First-principles data

We ran r²SCAN+rVV10 on Ca₉Li₁₀B₄₈Te₂F₁₀ (space group P4/mmm, no. 123) (no spin) and found that its D_calc is 2.73 g/cm³, its cohesive energy per atom is 5.63 eV per atom and its density of states at the Fermi level is 0.035 per eV per atom. We ran PBEsol+DMFT at 600 K with a fixed double counting, paramagnetic on Cr₈Ga₃CuSe₁₆ (space group P4̄m2, no. 115) and found that its PM-state E_gap (DMFT) is 0.0 eV, its largest equal-time local moment along one axis in DMFT is 3.66 μ_B and its long-time local moment from DMFT is 3.46 μ_B.